DFT results

Formula  Symmetry  System  Method  Remark  Result
Sn2Si  Imma  +0.5% uniaxial strain along [010]  r2SCAN meta-GGA  -  a 4.332 Å; cell length b 4.402 Å; c-axis length 18.69 Å; ρ 4.948 g/cm³; mean nearest-neighbour distance 2.637 Å; minimum first-shell distance around Sn 2.638 Å
LaHg2  P6/mmm  -1% biaxial strain in the (0001) plane  DFT (PBEsol)  without LO-TO splitting  highest Γ-point phonon frequency 124 1/cm